DFT results

According to transition-state theory on RPBE//r²SCAN+rVV10, the reaction O-Ni(C5H5)* + NH3 → O-Ni(NH2)* + CpH (co-reactant's ligand exchange; following O-H* + NiCp2 → O-Ni(C5H5)* + CpH; the grafted Ni is bonded to one O of the surface) on α-cristobalite SiO2(101) with 4.9 single silanols per nm² (1.63 nm² cell) (remark: r2SCAN+rVV10 missed its lab check on barriers) has a log10 r (r in s⁻¹ per free site), from the gas phase at 1 Torr and 100 °C of -22.1, a log10 r (r in s⁻¹ per free site), from the gas phase at 1 Torr and 200 °C of -17.0, a log10 r (r in s⁻¹ per free site), from the gas phase at 1 Torr and 300 °C of -13.7, a log10 r (r in s⁻¹ per free site), from the gas phase at 1 Torr and 400 °C of -11.3, a common logarithm of the rate constant in s⁻¹ for the adsorbed reactant to cross the barrier at 100 °C of -15.7 and a common logarithm of the rate constant in s⁻¹ for the adsorbed reactant to cross the barrier at 200 °C of -9.7.
At the RPBE//rev-vdW-DF2 level, Si(CH3)3(OCH(CH2N(CH3)2)(CH3)) adsorbed on Cu(111) (remark: the same calculation in rev-vdW-DF2 missed its lab check) shows an E_ad (negative = bound) of 0.59 eV and a formation energy with respect to gaseous CH4, NH3, H2O, SiH4 and H2 of 6.82 eV.
At the DD-PBE0 on HSE06 geometries level, the Mg-Zn pair (MgIn–ZnIn) in bixbyite indium sesquioxide (charge -1, spin 1/2, on the In site with 6 O at a mean 2.18 Å and the In site with 6 O at a mean 2.19 Å, about C1 symmetry, nucleus: In with 6 O at 2.15 to 2.20 Å, 2.17 Å from the atom with the most spin) (remark: this charge is never the stable one; the isotropic part lacks core polarization) shows an indium-115 isotropic HFC constant of -112 MHz and an anisotropic ¹¹⁵In hyperfine interaction constant b (A∥ = a + 2b) of -2.87 MHz.
At the HSE06 ΔSCF on r²SCAN geometries level, an O atom (neighbours Ga at 1.86 Å (which has 4 O), In at 2.02 Å (4 O), In at 2.34 Å (5 O); 1.7 Å from the defect) at an O vacancy (charge +2; the missing O was bonded to 2 In and 1 Ga; nearest metals In at 1.6 Å, Ga at 2.6 Å, In at 2.6 Å, Ga at 3.1 Å and Ga at 3.6 Å) in amorphous In-Ga oxide (In:Ga = 1:2) (remark: not checked against measurements; a learned potential made the glass; includes a lasting rearrangement of the glass; without the cell's charged background, about 0.2 eV higher per unit of positive charge) shows an O 1s BE shift vs. mean O BE of the defect-free film of 0.21 eV.
At the r²SCAN+rVV10//rev-vdW-DF2 level, Ir(cod)Cp adsorbed on Ir(211) precovered with 5.5 H per nm² (1.82 nm² cell, cod: 1,5-cyclooctadiene) (remark: the same calculation in rev-vdW-DF2 missed its lab check on clean surfaces) shows a formation energy (against Ir(cod)Cp(g)) of -3.00 eV and an adsorption energy difference from the bare surface (positive if weaker) of 1.59 eV.
According to rev-vdW-DF2, CH3CH2SH on clean Ru(10-10) (coverage 1.09 per nm², reacted: split into C2H5S (on Ru) and H (on Ru), 1 S-H bond opened) (remark: the same calculation in r2SCAN+rVV10 missed its lab check; other products may be lower) has a reaction energy for chemisorption from the gas, with reaction at the surface (negative = exothermic) of -2.92 eV.
At the PBEsol on HSE06 geometries level, Pd on Si's site in 4H-SiC [P63mc] (4H polytype, charge -1, spin 3/2, on the hexagonal site of Si, about C3v symmetry, nucleus: C with 3 Si at 1.83 to 1.84 Å and 1 Pd at 2.09 Å, 2.09 Å from the atom with the most spin) shows an isotropic ¹³C hyperfine coupling constant of 12.7 MHz, an anisotropic ¹³C HFC A_aniso (A∥ = A_iso + 2A_aniso) of 6.93 MHz and a Voronoi spin population of the atom of 0.274 electrons.
According to LAK on r²SCAN geometries, an In atom (bonded to 6 O; 2.85 Å from the defect) at interstitial H (charge +1; as a hydroxyl; nearest metals In at 2.6 Å, In at 2.7 Å, In at 2.8 Å, In at 2.9 Å and Ga at 3.1 Å) in amorphous In-Ga-Zn oxide (In:Ga:Zn = 4:2:3) (remark: such values missed their lab check, which had only other elements; a learned potential made the glass) has a quadrupole coupling constant C_Q of ¹¹⁵In of 138 MHz.
According to harmonic transition-state theory on r²SCAN+rVV10//rev-vdW-DF2, *SiCl2F → *SiClF + *Cl on the Co/Si-terminated CoSi2(110) facet (remark: the same calculation in rev-vdW-DF2 missed its lab check on barriers) has a log10 of the rate constant of the forward reaction in s⁻¹ at 200 °C of 11.2, a log10 of the rate constant of the forward reaction in s⁻¹ at 300 °C of 11.4, a log10 of the rate constant of the forward reaction in s⁻¹ at 400 °C of 11.6 and a log10 k_b (s⁻¹ per site, unit coverages) at 300 °C of 11.1.
According to PBE0-D3(BJ)/SMD//B3LYP-D4, the aqueous oxidation of the Si-Si bond of SiF-Si across the dimer of a nine-atom cage cut from Si(100) and capped with H (a cluster model of silicon) by HO2⁻ (3 further explicit waters, etchant at 1 mol/L, multistep oxidation) (remark: this method missed its lab check; rough, as its top isn't a saddle) has a maximum Gibbs energy rise from the reactants or any minimum to a later transition state at 25 °C of 30.9 kJ mol⁻¹ and a lg(k/s⁻¹) per bond from Eyring theory at 25 °C and c(etchant) = 1 mol/L of 7.4.
According to PBEsol on HSE06 geometries, the Ga-N pair (GaZr–NO) in m-zirconium oxide (charge +3, spin 1/2, on the O site with 3 Zr at a mean 2.09 Å, about C1 symmetry, nucleus: Zr with 7 O at 2.07 to 2.31 Å, 3.26 Å from the atom with the most spin) (remark: the isotropic part is numerically unsure by about 3 MHz; the isotropic part lacks core polarization) has an isotropic component of the ⁹¹Zr hyperfine tensor of -19.5 MHz.
At the rev-vdW-DF2//r²SCAN+rVV10 level, the reaction Sn (second layer) + Ge (top layer) → Sn (top layer) + Ge (second layer) (direct exchange between the top two layers; the two bonded atoms swap places directly, with no adatom or vacancy to help) on Cl-covered Ge(001)-2×1 (2.56 nm² cell) (remark: not checked against measurements; a structure isn't fully relaxed) shows an activation energy E_a of 1.48 eV and an E_a,rev (largest minimum-to-saddle rise) of 1.72 eV.